Within r2SCAN+rVV10 shifted to the HSE06 gap, CsCmSe$_2$ (#166) is found to have a refractive index at long wavelengths of 2.34, an electronic permittivity of 5.46, a refractive index at 589 nm of 2.51, a birefringence at long wavelengths of 0.116, a birefringence at 589 nm of 0.186 and an onset of direct absorption at 1 per μm of 2.75 eV. ScIr$_3$ (#139) was studied in r2SCAN, where its formation energy equals -0.63 eV/atom. Within r2SCAN, Ni2AgSi4 (R-3m) is found to have a mean Bader charge (Ni) of -0.98 e, a mean Bader charge (Ag) of -0.06 e and a mean Bader charge (Si) of 0.51 e. Within r2SCAN+rVV10, Ba2SrIn2Sb4 (C2/m) is found to have a plasma frequency of 0.96 eV, a rms Fermi velocity of 3.72 ×10⁵ m/s, a resistivity times mean free path of 209 ×10⁻¹⁶ Ω m², a lowest plasma frequency of 0.63 eV, a highest plasma frequency of 1.17 eV and a resistivity times mean free path along best axis of 159 ×10⁻¹⁶ Ω m².